Calculated properties

1. sodium lanthanum disulfide in R-3m: HSE06 volume 25.6 Å³ per atom
2. SnBaS2 in Pm: MN15-L hole mass (harmonic mean over directions) 0.369 m_e